DFT results

TiGeO4 [Cmcm] by DFT-r2SCAN → formation energy -2.4 eV per atom
In2(BF4)F [P-1] by G0W0 from r2SCAN, before the exciton → calculated band gap by G0W0, before the exciton 4.90 eV